{"formula": "HfCu6Al6", "sg": "Immm", "xc": "r²SCAN", "density [g/cm^3]": 6.71, "decomposition energy ΔEd (compound minus competing phases) [meV atom⁻¹]": -37, "E_coh [eV/atom]": 4.28, "N(EF) [per eV per atom]": 0.30}
{"formula": "Ti2GeO6", "sg": "P-31m", "xc": "r²SCAN", "density [g/cm^3]": 5.00, "decomposition energy ΔEd (compound minus competing phases) [meV atom⁻¹]": 135, "E_coh [eV/atom]": 6.05}
{"formula": "ordered Mg0.8Cd0.2Te", "sg": "P3m1", "xc": "r2SCAN+rVV10", "density [g/cm^3]": 4.18, "decomposition energy ΔEd (compound minus competing phases) [meV atom⁻¹]": 2, "E_coh [eV/atom]": 3.02}
{"formula": "NiTeO4", "sg": "P21/c", "xc": "r²SCAN", "density [g/cm^3]": 6.33, "decomposition energy ΔEd (compound minus competing phases) [meV atom⁻¹]": -55, "E_coh [eV/atom]": 4.17}
{"formula": "NbSbO5", "sg": "C2/c", "xc": "r2SCAN+rVV10", "density [g/cm^3]": 5.75, "decomposition energy ΔEd (compound minus competing phases) [meV atom⁻¹]": 28, "E_coh [eV/atom]": 5.61}
{"formula": "Mg2In2Se5", "sg": "P-3m1", "xc": "rev-vdW-DF2", "density [g/cm^3]": 4.78, "decomposition energy ΔEd (compound minus competing phases) [meV atom⁻¹]": 8}
{"formula": "La2Pt8As", "sg": "Amm2", "xc": "r²SCAN", "density [g/cm^3]": 15.17, "decomposition energy ΔEd (compound minus competing phases) [meV atom⁻¹]": -32, "E_coh [eV/atom]": 6.04, "N(EF) [per eV per atom]": 0.41}
{"formula": "MnInSiO5", "sg": "Pnnm", "xc": "r2SCAN+U", "density [g/cm^3]": 4.25, "decomposition energy ΔEd (compound minus competing phases) [meV atom⁻¹]": 48}
{"formula": "stannite-type Cu2CdSiTe4", "expt.": "density 5.8811 g/cm³ (tetragonal, calculated from X-ray cell)", "xc": "r²SCAN", "density [g/cm^3]": 5.77, "decomposition energy ΔEd (compound minus competing phases) [meV atom⁻¹]": 10, "E_coh [eV/atom]": 3.06}
{"formula": "La5B2N6", "sg": "C2/m", "expt.": "La5B2N6 (monoclinic): density 6.55 g/cm³ (X-ray density)", "xc": "r2SCAN+rVV10", "density [g/cm^3]": 6.62, "decomposition energy ΔEd (compound minus competing phases) [meV atom⁻¹]": -7, "E_coh [eV/atom]": 6.41, "N(EF) [per eV per atom]": 0.09}
{"formula": "LiPd2Sb", "sg": "Fm-3m", "xc": "r2SCAN+rVV10", "density [g/cm^3]": 9.09, "decomposition energy ΔEd (compound minus competing phases) [meV atom⁻¹]": -26, "E_coh [eV/atom]": 3.94, "N(EF) [per eV per atom]": 0.38}
{"formula": "TiV2Mn", "sg": "Immm", "xc": "r²SCAN", "density [g/cm^3]": 6.45, "decomposition energy ΔEd (compound minus competing phases) [meV atom⁻¹]": 54, "E_coh [eV/atom]": 4.38, "N(EF) [per eV per atom]": 1.00}
{"formula": "Sc6GeS5", "sg": "C2/m", "xc": "r²SCAN", "density [g/cm^3]": 3.81, "decomposition energy ΔEd (compound minus competing phases) [meV atom⁻¹]": 7, "E_coh [eV/atom]": 5.51, "N(EF) [per eV per atom]": 0.43}
{"formula": "orthorhombic CrB", "expt.": "density 6.2 g/cm³ (single crystal)", "xc": "r²SCAN", "density [g/cm^3]": 6.30, "decomposition energy ΔEd (compound minus competing phases) [meV atom⁻¹]": 6, "E_coh [eV/atom]": 5.24, "N(EF) [per eV per atom]": 0.53}
{"formula": "Y3HfN4", "sg": "Cmmm", "xc": "r²SCAN", "density [g/cm^3]": 7.60, "decomposition energy ΔEd (compound minus competing phases) [meV atom⁻¹]": 10, "E_coh [eV/atom]": 6.72, "N(EF) [per eV per atom]": 0.14}
{"formula": "K2Nb3Cl9", "sg": "C2/m", "xc": "r2SCAN+rVV10", "density [g/cm^3]": 3.23, "decomposition energy ΔEd (compound minus competing phases) [meV atom⁻¹]": -33, "E_coh [eV/atom]": 4.26}